DFT results

Li3PTeSe3 in Cm was studied in MACE-MPA-0 (machine-learned potential), where its volume equals 25.4 Å³ per atom.